Q: What does r2SCAN+rVV10 give for ZnIO$_4$H [Cc, #9]?
A: The per-atom electron population of the occupied Zn(3d) states is 9.9, the centre of gravity of the occupied Zn 3d states with respect to the top of the valence band is -4.01 eV, the per-atom electron population of the occupied H(1s) states is 0.3, the centre of gravity of the occupied H 1s states with respect to the top of the valence band is -5.70 eV, the per-atom electron population of the occupied I(5p) states is 2.2 and the centre of gravity of the occupied I 5p states with respect to the top of the valence band is -5.06 eV.

Q: What does r2SCAN meta-GGA give for Gd5As2O10Br [C2/m]?
A: The per-atom electron population of the occupied As(4p) states is 1.8, the centre of gravity of the occupied As 4p states with respect to the top of the valence band is -4.12 eV, the per-atom electron population of the occupied O(2p) states is 4.9, the centre of gravity of the occupied O 2p states with respect to the top of the valence band is -2.78 eV, the per-atom electron population of the occupied Br(4p) states is 5.4 and the centre of gravity of the occupied Br 4p states with respect to the top of the valence band is -2.09 eV.

Q: What does r2SCAN meta-GGA give for Rh$_2$LaAs$_2$ [P4/nmm, #129]?
A: The magnetization M is 0.00 μB/atom.

Q: What does r2SCAN meta-GGA give for Nb6MoSn [Pm-3]?
A: The electric field gradient V$_{zz}$ at Nb is -11.1 ×10²¹ V/m², the EFG asymmetry parameter η at the Nb site is 0.82, the unsigned quadrupole coupling constant (QCC) of Nb is 85.8 MHz, the max. NQR freq. (Nb) is 13.5 MHz, the electric field gradient V$_{zz}$ at Mo is 0.00 ×10²¹ V/m² and the electric field gradient V$_{zz}$ at Sn is 0.00 ×10²¹ V/m².

Q: What does r2SCAN+U give for Li$_3$CoCO$_7$P [P2$_1$/m, #11]?
A: The magnetization M is 0.00 μB/atom.

Q: What does r2SCAN+rVV10 give for CaN$_2$F$_2$ [C2/m, #12]?
A: The electron effective mass is 3.80 mₑ.

Q: What does r2SCAN+rVV10 give for C$_{13}$H$_8$CuN$_4$O$_6$ [P-1, #2]?
A: The electron effective mass is 25.00 mₑ.

Task: estimate the r2SCAN meta-GGA result for Sn$_2$Co$_2$Sc [Pmmn, #59].
Answer: heat of formation -0.23 eV/atom